{"compound": "Cu2CdGeSe2S2", "space_group": "Fmm2", "method": "LDA", "computed E_gap [eV]": 0.17}